Simulation summary

Crystal & Symmetry & Case & Method & Result \\
\hline
InAlB2N4 & Pm & +2% biaxial strain in the (010) plane & PET-OMat-S (machine-learned potential) & strain-induced change in total energy 10.66 meV/atom; average of the two in-plane principal stresses (tension taken as positive) 7.841 GPa \\
orthorhombic MgZn₂O₃ & Imm2 & shear strain of +5.4% between the [001] and [100] directions & PBEsol & strain-induced change in total energy 7.021 meV/atom; shearing stress (τ) 3.537 GPa \\